Sc3BO6 (Cmc21) by r²SCAN -> mean free path above which phonons carry half of the heat at room temperature (Boltzmann transport, r²SCAN) 28.3 nm, r2SCAN-BTE orientationally averaged lattice thermal conductivity at room temperature in the isotopically pure limit 5.94 W m⁻¹ K⁻¹, four-phonon contribution to the total scattering rate of heat-carrying phonons at room temperature (BTE, r2SCAN) 6.0 %
ordered InSb0.125As0.875 (F-43m) by r²SCAN -> mean free path above which phonons carry half of the heat at room temperature (Boltzmann transport, r²SCAN) 324.5 nm, four-phonon contribution to the total scattering rate of heat-carrying phonons at room temperature (BTE, r2SCAN) 17.1 %
In5SnSb3Te (P1) by r2SCAN+rVV10 -> mean free path above which phonons carry half of the heat at room temperature (Boltzmann transport, r²SCAN) 158.4 nm, four-phonon contribution to the total scattering rate of heat-carrying phonons at room temperature (BTE, r2SCAN) 18.7 %
GeSiO3 (R-3) by r2SCAN+rVV10 -> mean free path above which phonons carry half of the heat at room temperature (Boltzmann transport, r²SCAN) 271.9 nm, r2SCAN-BTE orientationally averaged lattice thermal conductivity at room temperature in the isotopically pure limit 77.65 W m⁻¹ K⁻¹, four-phonon contribution to the total scattering rate of heat-carrying phonons at room temperature (BTE, r2SCAN) 2.1 %
TlCuZrSe3 (Cmcm) by r²SCAN -> mean free path above which phonons carry half of the heat at room temperature (Boltzmann transport, r²SCAN) 3.2 nm, r2SCAN-BTE orientationally averaged lattice thermal conductivity at room temperature in the isotopically pure limit 1.07 W m⁻¹ K⁻¹, four-phonon contribution to the total scattering rate of heat-carrying phonons at room temperature (BTE, r2SCAN) 18.1 %
Ca5Ga6O14 (Cmc21) by r²SCAN -> mean free path above which phonons carry half of the heat at room temperature (Boltzmann transport, r²SCAN) 31.0 nm, four-phonon contribution to the total scattering rate of heat-carrying phonons at room temperature (BTE, r2SCAN) 13.6 %
HfMoSb4 (Cm) by r²SCAN -> mean free path above which phonons carry half of the heat at room temperature (Boltzmann transport, r²SCAN) 44.8 nm, four-phonon contribution to the total scattering rate of heat-carrying phonons at room temperature (BTE, r2SCAN) 3.0 %
Ce3VO6 (R-3) by r²SCAN -> mean free path above which phonons carry half of the heat at room temperature (Boltzmann transport, r²SCAN) 70.1 nm, four-phonon contribution to the total scattering rate of heat-carrying phonons at room temperature (BTE, r2SCAN) 3.0 %
HfMoN2 (Pnma) by r²SCAN -> mean free path above which phonons carry half of the heat at room temperature (Boltzmann transport, r²SCAN) 47.5 nm, four-phonon contribution to the total scattering rate of heat-carrying phonons at room temperature (BTE, r2SCAN) 2.8 %
BaMnTeO6 (P312) by r²SCAN -> mean free path above which phonons carry half of the heat at room temperature (Boltzmann transport, r²SCAN) 27.7 nm, four-phonon contribution to the total scattering rate of heat-carrying phonons at room temperature (BTE, r2SCAN) 5.6 %
orthorhombic Bi2Se3 (Pnma) by r2SCAN+rVV10 -> mean free path above which phonons carry half of the heat at room temperature (Boltzmann transport, r²SCAN) 14.9 nm, r2SCAN-BTE orientationally averaged lattice thermal conductivity at room temperature in the isotopically pure limit 0.92 W m⁻¹ K⁻¹, four-phonon contribution to the total scattering rate of heat-carrying phonons at room temperature (BTE, r2SCAN) 7.7 %, max. principal κ_L (300 K, BTE, r2SCAN) 1.45 W m⁻¹ K⁻¹
NiNbO4 (I41md) by r²SCAN -> mean free path above which phonons carry half of the heat at room temperature (Boltzmann transport, r²SCAN) 22.5 nm, four-phonon contribution to the total scattering rate of heat-carrying phonons at room temperature (BTE, r2SCAN) 9.2 %
Mg3GaN (Pm-3m) by r²SCAN -> mean free path above which phonons carry half of the heat at room temperature (Boltzmann transport, r²SCAN) 12.4 nm, four-phonon contribution to the total scattering rate of heat-carrying phonons at room temperature (BTE, r2SCAN) 13.4 %
Ga2BiAs (I-42d) by r2SCAN+rVV10 -> mean free path above which phonons carry half of the heat at room temperature (Boltzmann transport, r²SCAN) 307.7 nm, four-phonon contribution to the total scattering rate of heat-carrying phonons at room temperature (BTE, r2SCAN) 10.3 %
ordered InSb0.5As0.5 (I-42d) by r2SCAN+rVV10 -> mean free path above which phonons carry half of the heat at room temperature (Boltzmann transport, r²SCAN) 411.0 nm, four-phonon contribution to the total scattering rate of heat-carrying phonons at room temperature (BTE, r2SCAN) 18.8 %
Cu3AlSe4 (I-42m) by r²SCAN -> mean free path above which phonons carry half of the heat at room temperature (Boltzmann transport, r²SCAN) 138.3 nm, four-phonon contribution to the total scattering rate of heat-carrying phonons at room temperature (BTE, r2SCAN) 18.4 %
ScTe5 (Cmcm) by r2SCAN+rVV10 -> mean free path above which phonons carry half of the heat at room temperature (Boltzmann transport, r²SCAN) 12.0 nm, four-phonon contribution to the total scattering rate of heat-carrying phonons at room temperature (BTE, r2SCAN) 12.6 %
LaFeTeO6 (P-31c) by r²SCAN -> mean free path above which phonons carry half of the heat at room temperature (Boltzmann transport, r²SCAN) 20.7 nm, four-phonon contribution to the total scattering rate of heat-carrying phonons at room temperature (BTE, r2SCAN) 4.4 %
Hg2CdSe3 (Cc) by r²SCAN -> mean free path above which phonons carry half of the heat at room temperature (Boltzmann transport, r²SCAN) 11.8 nm, four-phonon contribution to the total scattering rate of heat-carrying phonons at room temperature (BTE, r2SCAN) 36.3 %
Bi10Te3 (R-3m) by r2SCAN+rVV10 -> mean free path above which phonons carry half of the heat at room temperature (Boltzmann transport, r²SCAN) 17.9 nm, four-phonon contribution to the total scattering rate of heat-carrying phonons at room temperature (BTE, r2SCAN) 25.6 %
PdIn2 (Fm-3m) by r²SCAN -> mean free path above which phonons carry half of the heat at room temperature (Boltzmann transport, r²SCAN) 27.1 nm, four-phonon contribution to the total scattering rate of heat-carrying phonons at room temperature (BTE, r2SCAN) 11.9 %
AgCuZnGeTe4 (I-4) by r2SCAN+rVV10 -> mean free path above which phonons carry half of the heat at room temperature (Boltzmann transport, r²SCAN) 78.3 nm, four-phonon contribution to the total scattering rate of heat-carrying phonons at room temperature (BTE, r2SCAN) 19.1 %
BaSnP (P4/nmm) by r²SCAN -> mean free path above which phonons carry half of the heat at room temperature (Boltzmann transport, r²SCAN) 4.2 nm, four-phonon contribution to the total scattering rate of heat-carrying phonons at room temperature (BTE, r2SCAN) 39.6 %
Sr3Cr2S6 (R-3c) by r²SCAN -> mean free path above which phonons carry half of the heat at room temperature (Boltzmann transport, r²SCAN) 19.6 nm, four-phonon contribution to the total scattering rate of heat-carrying phonons at room temperature (BTE, r2SCAN) 5.4 %